DFT (r2SCAN) predicts that SrRhGe [P213] has a 450 nm reflectance of 53 %, a 550 nm reflectance of 54 %, a 633 nm reflectance of 54 % and a 650 nm reflectance of 54 %. DFT (r2SCAN) predicts that TaNb6Sn [Pm-3] has a mean net atomic charge of Ta from Bader analysis of -0.33 e, a mean net atomic charge of Nb from Bader analysis of 0.23 e and a mean net atomic charge of Sn from Bader analysis of -1.07 e. DFT (r2SCAN) gives Al3GaTi2 [Cmmm] a mean Ti Bader volume of 12.1 Å³, a mean Ga Bader volume of 20.2 Å³ and a mean Al Bader volume of 16.5 Å³. r2SCAN+U predicts that Cs2NiF6 [Fm-3m] has a stiffness coefficient c11 of 29.3 GPa, a stiffness coefficient c12 of 14.8 GPa and a stiffness coefficient c44 of 7.8 GPa. DFT (r2SCAN) gives PdRhTi2 [P4/mmm] a Ti 3d partial density of states at the Fermi level per eV per Ti atom of 1.21, a Rh 4d partial density of states at the Fermi level per eV per Rh atom of 0.35 and a Pd 4d partial density of states at the Fermi level per eV per Pd atom of 0.25. r2SCAN+rVV10 gives C13H15F5OZn [P-1] a Zn 3d orbital occupancy per atom of 9.9, an occupied Zn 3d band center relative to the valence band maximum of -5.13 eV, a H 1s orbital occupancy per atom of 0.8, an occupied H 1s band center relative to the valence band maximum of -4.74 eV, a C 2p orbital occupancy per atom of 2.8 and an occupied C 2p band center relative to the valence band maximum of -4.41 eV. DFT (r2SCAN) gives AuNb2Ti [P4mm] a cell volume per atom of 17.4 Å³ per atom. hybrid DFT (HSE06) predicts that MnCd2Cs3Br9 [P-3m1] has a theoretical lowest direct bandgap of 2.36 eV. DFT (r2SCAN) gives RuSc2Si2 [C2/m] a 450 nm reflectance of 46 %, a 550 nm reflectance of 45 %, a 633 nm reflectance of 48 % and a 650 nm reflectance of 48 %. DFT (r2SCAN) predicts that ZnCo2Zr6 [Immm] has a net magnetic moment μ of 0.01 μB per atom. DFT (r2SCAN) gives Mo3Li2S4 [P1] an energy spacing of the two uppermost valence bands of 0.02 eV. DFT (r2SCAN) gives In3Fe2Hf3 [P-62m] an unscreened Drude ħω_p of 3.24 eV, a minimum Drude plasma frequency over polarization directions of 2.38 eV, a lowest-energy plasmon of 14.55 eV, a solar-weighted absorptance of an optically thick sample of 44 %, a visible light transmittance of a 10 nm film of 25 % and a hyperbolic spectral bandwidth Δ(ħω) of 0.00 eV. DFT (r2SCAN) predicts that Ga3Au3Sr [Pmmn] has a mean Sr Bader volume of 18.4 Å³, a mean Au Bader volume of 24.9 Å³ and a mean Ga Bader volume of 15.8 Å³. r2SCAN+U gives OsCuTlO5 [C2/c] a mean Tl Bader volume of 22.7 Å³, a mean Cu Bader volume of 12.2 Å³, a mean Os Bader volume of 9.6 Å³ and a mean O Bader volume of 13.0 Å³. r2SCAN+rVV10 predicts that Mo3Te2Se7Br10 [P-1] has an occupied Se 4p band center relative to the valence band maximum of -3.28 eV, a Br 4p orbital occupancy per atom of 5.3 and an occupied Br 4p band center relative to the valence band maximum of -2.31 eV. DFT (r2SCAN) predicts that SnPd5Ti [P4/mmm] has a g(E_F) of 0.22 per eV per atom. DFT (r2SCAN) predicts that Sr2Mg3Ag2 [C2/m] has a mean net atomic charge of Sr from Bader analysis of 1.26 e, a mean net atomic charge of Mg from Bader analysis of 0.85 e and a mean net atomic charge of Ag from Bader analysis of -2.52 e. r2SCAN+U gives quadruple perovskite SrCu3Fe4O12 [Im-3] a logarithmic derivative of the magnetic moment with respect to volume of 0.15 and a hydrostatic bulk modulus of 198 GPa. DFT (r2SCAN) gives Ga4IrNiSr2 [Amm2] a mean Sr Bader volume of 19.7 Å³, a mean Ni Bader volume of 17.5 Å³, a mean Ir Bader volume of 26.1 Å³ and a mean Ga Bader volume of 20.8 Å³. r2SCAN+rVV10 predicts that Y3SI7 [P3m1] has a distance between the nearest yttrium and sulfur atoms of 2.64 Å and a distance between the nearest yttrium and iodine atoms of 3.03 Å. r2SCAN + SOC predicts that C2H8AuClN4S2 [C2/c] has a band gap E_g including spin-orbit coupling (r2SCAN) of 3.08 eV. r2SCAN+U predicts that NpCd3O6 [R-3] has a mean net atomic charge of Cd from Bader analysis of 1.36 e, a mean net atomic charge of Np from Bader analysis of 2.81 e and a mean net atomic charge of O from Bader analysis of -1.15 e. DFT (r2SCAN) predicts that spinel Co3Se4 [Fd-3m] has an energy separation to the next valence band of the same spin of 0.00 eV. DFT (r2SCAN) gives MoWV [I4mm] (remark: metallic, and in good metals electrons carry most of the heat) an electronic contribution to the thermal conductivity at 300 K (Wiedemann–Franz law) of 180 W/m-K, a bulk modulus divided by modulus of rigidity of 2.31, a speed of sound (longitudinal) of 5.82 km/s, a transverse sound velocity of 3.05 km/s, an average elastic wave velocity v_m of 3.42 km/s, a Debye temperature θ_D of 414 K and an amorphous limit of the lattice thermal conductivity of 1.1 W/m-K.